DFT results

* CaHfRh2 in P4/mmm: DFT-r2SCAN mean atoms-in-molecules (AIM) charge on Ca 1.28 e, mean atoms-in-molecules (AIM) charge on Hf 1.68 e, mean atoms-in-molecules (AIM) charge on Rh -1.48 e
* C₆H₈O₃ in P2₁/c, monoclinic: r²SCAN+rVV10 mean atoms-in-molecules (AIM) charge on C 0.43 e, mean atoms-in-molecules (AIM) charge on H 0.14 e, mean atoms-in-molecules (AIM) charge on O -1.24 e
* Nb₂CuZn in P4/mmm, tetragonal: DFT-r2SCAN mean atoms-in-molecules (AIM) charge on Nb 0.65 e, mean atoms-in-molecules (AIM) charge on Cu -0.73 e, mean atoms-in-molecules (AIM) charge on Zn -0.56 e
* C₁₆H₁₅NO₄S in P1̄, triclinic: r²SCAN+rVV10 mean atoms-in-molecules (AIM) charge on C 0.19 e, mean atoms-in-molecules (AIM) charge on H 0.13 e, mean atoms-in-molecules (AIM) charge on O -1.23 e, mean atoms-in-molecules (AIM) charge on N -1.36 e, mean atoms-in-molecules (AIM) charge on S 1.28 e
* BaIrAgIn₂ in P4/mmm, tetragonal: DFT-r2SCAN mean atoms-in-molecules (AIM) charge on Ba 1.29 e, mean atoms-in-molecules (AIM) charge on Ir -1.22 e, mean atoms-in-molecules (AIM) charge on Ag -0.36 e, mean atoms-in-molecules (AIM) charge on In 0.14 e
* Pd₁₂Au₆Al in R3̄, rhombohedral: DFT-r2SCAN mean atoms-in-molecules (AIM) charge on Pd -0.09 e, mean atoms-in-molecules (AIM) charge on Au -0.11 e, mean atoms-in-molecules (AIM) charge on Al 1.77 e
* YAg₅ in F4̄3m, cubic: DFT-r2SCAN mean atoms-in-molecules (AIM) charge on Y 1.75 e, mean atoms-in-molecules (AIM) charge on Ag -0.35 e
* Fe₂Rh₆Pd in C2/m, monoclinic: DFT-r2SCAN mean atoms-in-molecules (AIM) charge on Fe 0.75 e, mean atoms-in-molecules (AIM) charge on Rh -0.20 e, mean atoms-in-molecules (AIM) charge on Pd -0.27 e
* Nb₂V₄Zn₃C₃ in C2/c, monoclinic: DFT-r2SCAN mean atoms-in-molecules (AIM) charge on Nb 1.26 e, mean atoms-in-molecules (AIM) charge on V 1.17 e, mean atoms-in-molecules (AIM) charge on Zn -0.59 e, mean atoms-in-molecules (AIM) charge on C -1.81 e
* Co₅SbO₈ in C2/c, monoclinic: r²SCAN+U mean atoms-in-molecules (AIM) charge on Co 1.45 e, mean atoms-in-molecules (AIM) charge on Sb 3.02 e, mean atoms-in-molecules (AIM) charge on O -1.28 e
* Cs3Ca2SnCl9 in P-3m1: r²SCAN+rVV10 mean atoms-in-molecules (AIM) charge on Cs 0.89 e, mean atoms-in-molecules (AIM) charge on Ca 1.58 e, mean atoms-in-molecules (AIM) charge on Sn 1.37 e, mean atoms-in-molecules (AIM) charge on Cl -0.80 e
* Ba₂MgB₆O₁₂ in R3̄, rhombohedral: DFT-r2SCAN mean atoms-in-molecules (AIM) charge on Ba 1.68 e, mean atoms-in-molecules (AIM) charge on Mg 1.78 e, mean atoms-in-molecules (AIM) charge on B 2.41 e, mean atoms-in-molecules (AIM) charge on O -1.63 e
* Sr₅Al₅Bi in P6̄m2, hexagonal: DFT-r2SCAN mean atoms-in-molecules (AIM) charge on Sr 1.25 e, mean atoms-in-molecules (AIM) charge on Al -0.83 e, mean atoms-in-molecules (AIM) charge on Bi -2.06 e
* La₃Ir₈Sn in R3m, rhombohedral: DFT-r2SCAN mean atoms-in-molecules (AIM) charge on La 1.51 e, mean atoms-in-molecules (AIM) charge on Ir -0.65 e, mean atoms-in-molecules (AIM) charge on Sn 0.66 e
* Ca2BiSbO6 in P21/m: DFT-r2SCAN mean atoms-in-molecules (AIM) charge on Ca 1.61 e, mean atoms-in-molecules (AIM) charge on Bi 1.95 e, mean atoms-in-molecules (AIM) charge on Sb 2.96 e, mean atoms-in-molecules (AIM) charge on O -1.35 e
* Mg₄Au₃Bi in R3̄m, rhombohedral: DFT-r2SCAN mean atoms-in-molecules (AIM) charge on Mg 1.60 e, mean atoms-in-molecules (AIM) charge on Au -1.63 e, mean atoms-in-molecules (AIM) charge on Bi -1.51 e
* Ta₅Nb₄Pd₂ in C2/m, monoclinic: DFT-r2SCAN mean atoms-in-molecules (AIM) charge on Ta 0.23 e, mean atoms-in-molecules (AIM) charge on Nb 0.35 e, mean atoms-in-molecules (AIM) charge on Pd -1.27 e
* Mg₂Al in Cmcm, orthorhombic: DFT-r2SCAN mean atoms-in-molecules (AIM) charge on Al -1.57 e
* Y2AgBiO6 in R3: DFT-r2SCAN mean atoms-in-molecules (AIM) charge on Ag 0.62 e, mean atoms-in-molecules (AIM) charge on Y 2.27 e, mean atoms-in-molecules (AIM) charge on Bi 2.52 e, mean atoms-in-molecules (AIM) charge on O -1.28 e
* ScTeBr in Pmmn, orthorhombic: r²SCAN+rVV10 mean atoms-in-molecules (AIM) charge on Sc 1.77 e, mean atoms-in-molecules (AIM) charge on Te -1.09 e, mean atoms-in-molecules (AIM) charge on Br -0.68 e
* C10H12O2S4W in P-1: r²SCAN+rVV10 mean atoms-in-molecules (AIM) charge on W 1.64 e, mean atoms-in-molecules (AIM) charge on H 0.05 e, mean atoms-in-molecules (AIM) charge on C 0.09 e, mean atoms-in-molecules (AIM) charge on O -1.19 e, mean atoms-in-molecules (AIM) charge on S -0.18 e
* Rb₃NpSn₂Te₆ in C2/m, monoclinic: r²SCAN+rVV10 mean atoms-in-molecules (AIM) charge on Rb 0.77 e, mean atoms-in-molecules (AIM) charge on Np 1.69 e, mean atoms-in-molecules (AIM) charge on Sn 0.80 e, mean atoms-in-molecules (AIM) charge on Te -0.93 e
* Tl₃Bi₂AsTe₆ in C2/m, monoclinic: r²SCAN+rVV10 mean atoms-in-molecules (AIM) charge on Tl 0.43 e, mean atoms-in-molecules (AIM) charge on Bi 0.81 e, mean atoms-in-molecules (AIM) charge on As 0.29 e, mean atoms-in-molecules (AIM) charge on Te -0.53 e
* Ti3Fe2Co in P4/mmm: DFT-r2SCAN mean atoms-in-molecules (AIM) charge on Ti 1.28 e, mean atoms-in-molecules (AIM) charge on Fe -1.28 e, mean atoms-in-molecules (AIM) charge on Co -1.27 e
* ordered RuSe₀.₅S₁.₅ in P2₁, monoclinic: DFT-r2SCAN mean atoms-in-molecules (AIM) charge on Ru 0.60 e, mean atoms-in-molecules (AIM) charge on Se -0.08 e, mean atoms-in-molecules (AIM) charge on S -0.38 e
* BaPd₄Zn₈ in I4/mmm, tetragonal: DFT-r2SCAN mean atoms-in-molecules (AIM) charge on Ba 1.20 e, mean atoms-in-molecules (AIM) charge on Pd -0.64 e, mean atoms-in-molecules (AIM) charge on Zn 0.17 e
* C3H5ClN2O in P21/c: r²SCAN+rVV10 mean atoms-in-molecules (AIM) charge on C 0.64 e, mean atoms-in-molecules (AIM) charge on H 0.34 e, mean atoms-in-molecules (AIM) charge on O -0.73 e, mean atoms-in-molecules (AIM) charge on N -1.06 e, mean atoms-in-molecules (AIM) charge on Cl -0.76 e
* TaVMoFe in F-43m: DFT-r2SCAN mean atoms-in-molecules (AIM) charge on Ta 0.57 e, mean atoms-in-molecules (AIM) charge on V 0.82 e, mean atoms-in-molecules (AIM) charge on Mo -0.77 e, mean atoms-in-molecules (AIM) charge on Fe -0.62 e
* Rb₄Au₂BiP in Amm2, orthorhombic: r²SCAN+rVV10 mean atoms-in-molecules (AIM) charge on Rb 0.74 e, mean atoms-in-molecules (AIM) charge on Au -0.62 e, mean atoms-in-molecules (AIM) charge on Bi -0.81 e, mean atoms-in-molecules (AIM) charge on P -0.89 e
* K₂NbF₇ in P2₁/c, monoclinic: DFT-r2SCAN mean atoms-in-molecules (AIM) charge on K 0.92 e, mean atoms-in-molecules (AIM) charge on Nb 3.15 e, mean atoms-in-molecules (AIM) charge on F -0.71 e
* Y₄CuTe₂Se in P2/m, monoclinic: r²SCAN+rVV10 mean atoms-in-molecules (AIM) charge on Y 1.66 e, mean atoms-in-molecules (AIM) charge on Cu -2.10 e, mean atoms-in-molecules (AIM) charge on Te -1.46 e, mean atoms-in-molecules (AIM) charge on Se -1.60 e
* Si₅H₈Cl₄ in I4̄, tetragonal: r²SCAN+rVV10 mean atoms-in-molecules (AIM) charge on Si 1.68 e, mean atoms-in-molecules (AIM) charge on H -0.66 e, mean atoms-in-molecules (AIM) charge on Cl -0.78 e